DFT results

Si dangling bond back-bonded to three O atoms near the SiO₂/Si(001) interface, 3.1 Å into the amorphous SiO2 from interface 1, total charge 0, reaction: Si• + NH3 → Si-NH2 + H / r2SCAN + transition-state theory with a kT/h prefactor (remark: one path at one site in one model; the bonds that change differ from those named; the products have a lower arrangement; not checked against measurements) / base-10 logarithm of the reverse rate constant (s⁻¹) including zero-point energy at 125 °C 10.1 / base-10 logarithm of the reverse rate constant (s⁻¹) including zero-point energy at 400 °C 11.5